SevenNet-0 (machine-learned potential) gives a Ni3Pd(110) slab [No. 47] (6.2 Å thick layer) a surface energy of 1.38 J/m2.

non-SCC DFTB+LJ (tight binding) predicts that a c-BN(110) slab (15.3 Å thick layer) has a surface energy of 1.74 J/m2.